Crystal	Symmetry	Functional	Remark	Result
Ni₂SrAsP	P4/nmm	DFT-r2SCAN	-	density 5.89 g/cm³; energy above competing phases 67 meV/atom; cohesive energy 4.27 eV/atom; states at Fermi level 0.61 per eV per atom
sodium cobalt oxide (Na₃Co₂O₅)	P1̄	r2SCAN+U	-	energy of formation -1.4 eV per atom
cesium cobalt oxide (Cs₄Co₃O₈)	P4̄	r2SCAN+U	the magnetic order is undecided	largest atomic moment 2.86 μB; magnetisation 0.00 T; lead of parallel spins over the best other order -309 meV per magnetic atom
lead copper oxide (PbCuO₃)	Cc	DFT-r2SCAN	-	volume 12 Å³ per atom